DFT results

Crystal  Space group  Case  Theory  Remark  Result
monoclinic ordered Si₀.₅Ge₀.₅  P2₁/m  -2% biaxial strain parallel to (001)  GGA-PBEsol  -  longest Si–X distance (X = first-shell neighbor) 2.393 angstrom; perpendicular strain ε⊥ along the (001) normal 1.082 %
cubic cerium antimonide  Fm-3m  -  TPSS  doubtful: the cell isn't fully relaxed  cell volume per atom 32.8 Å3/atom